Compound & Symmetry & Functional & Remark & Magnetic moment per atom [μB/atom] \\
\hline
wurtzite-derived Mg$_2$PN$_3$ & - & r2SCAN meta-GGA & - & 0.00 \\
LiMgHfNbO$_6$ & R3, no. 146 & r2SCAN meta-GGA & - & 0.00 \\
Cs$_3$Ag$_3$Bi$_2$ & I$\bar{4}$3m, no. 217 & r2SCAN meta-GGA & - & 0.00 \\
Pd$_2$HgPb & Fm$\bar{3}$m, no. 225 & r2SCAN meta-GGA & - & 0.00 \\
GeSi$_2$Se$_6$ & P$\bar{4}$n2, no. 118 & r²SCAN+rVV10 & - & 0.00 \\
NiGaS$_2$ & P$\bar{3}$m1, no. 164 & rev-vdW-DF2 & - & 0.00 \\
In2B3 & C2/m & r2SCAN meta-GGA & - & 0.00 \\
V3Ni20P6 & Fm-3m & r2SCAN meta-GGA & the magnetic order is undecided & 0.10 \\